compound	case	method	remark	ΔBE(Zr 3d5/2) vs. the substrate peak [eV]
clean monoclinic ZrO2(-111) slab	surface Zr atom (bonded to 6 O, and to O of the adsorbate; 1.3 Å below the adsorbate-free surface's top heavy atom; one of 2 alike) beside reacted acetic acid (split into C2H3O2 (on Zr) and H (on O)), adsorbed at an areal density of 0.75/nm²	PBEsol ΔSCF on r2SCAN+rVV10 geometries	its lab check passed, but had no case like this; other products may be lower; less sure for a transition metal in a compound	0.08